When the (102) surface of monoclinic Na2IrTaO6 (P21/c) is calculated with r²SCAN, the workfunction is 5.69 eV.